r2SCAN+D3(BJ) run on Au2Zn3 in No. 166 finished: density of states within about 0.2 eV of the Fermi energy = 0.202 states/eV per atom
rSCAN run on VAu4 in No. 139, under biaxial strain of +1.5% in the (001) plane finished: density of states within about 0.2 eV of the Fermi energy = 0.631 states/eV per atom
HISS run on Sc4MoAl3 in No. 139 finished: density of states within about 0.2 eV of the Fermi energy = 0.295 states/eV per atom
HSE12s run on Ga3In2N4Sb in No. 44 finished: density of states within about 0.2 eV of the Fermi energy = 0.090 states/eV per atom
LAK run on SrHfPd2Al in No. 119 finished: density of states within about 0.2 eV of the Fermi energy = 0.856 states/eV per atom
HISS run on Rh2Ni4In2BC in No. 139 finished: density of states within about 0.2 eV of the Fermi energy = 0.391 states/eV per atom
WC run on ZrSi2 in No. 181, in the TaSi2 lattice finished: density of states within about 0.2 eV of the Fermi energy = 0.433 states/eV per atom
GGA-PBEsol run on TiNb2Mo5 in I4/mmm finished: density of states within about 0.2 eV of the Fermi energy = 0.740 states/eV per atom, modulus of rigidity (Hill average) = 89.73 GPa, Young's modulus E in the Hill approximation = 238.8 GPa, elastic tensor component C11 = 406.2 GPa, elastic tensor component C12 = 151.0 GPa, elastic tensor component C13 = 148.6 GPa
rVV10 run on TiTaP in No. 59, in the TiVP lattice finished: density of states within about 0.2 eV of the Fermi energy = 0.475 states/eV per atom
HSE run on BaAg2Si2 in No. 139, under biaxial strain of +1% in the (110) plane finished: density of states within about 0.2 eV of the Fermi energy = 0.314 states/eV per atom, E(ε) − E(0) = 1.899 meV atom⁻¹, ⟨σ_∥⟩ (tension positive) = 1.285 GPa
HSEsol run on ε-FeSi-type NiSi, -2.4% axial strain in the [111] direction finished: density of states within about 0.2 eV of the Fermi energy = 0.226 states/eV per atom, E(ε) − E(0) = 4.611 meV atom⁻¹, axial stress under uniaxial loading (tensile positive) = -4.806 GPa
LAK run on VCu in No. 65 finished: density of states within about 0.2 eV of the Fermi energy = 0.996 states/eV per atom, average Fermi velocity = 2.932 10⁵ m/s